DFT results

Task: estimate the rev-vdW-DF2 result for Co(CH3N(CH2)CH2CH2N(CH3)CH3)* → Co* + CH3N(CH2)CH2CH2N(CH3)CH3* over the Al/Co-terminated CoAl (110) surface (remark: the program warned about an electronic state; DFT didn't follow the whole path; the saddle is mainly another motion than the bond's breaking).
Answer: Co-N distance in the transition state (breaking bond) 3.58 Å, magnitude of the transition state's imaginary frequency (rigid slab) 14 cm-1, net Bader charge on the adsorbate in the transition state -0.76 e and zero-point correction to the forward barrier -0.02 eV

Q: What does rev-vdW-DF2 give for the reaction Co(tmeda)* → Co* + tmeda* on Co/Si-terminated CoSi(100) (tmeda: tetramethylethylenediamine) (remark: DFT didn't follow the whole path)?
A: The Co-N distance in the transition state (breaking bond) is 2.96 Å, the magnitude of the transition state's imaginary frequency (rigid slab) is 45 cm-1, the net Bader charge on the adsorbate in the transition state is 0.12 e and the zero-point correction to the forward barrier is -0.03 eV.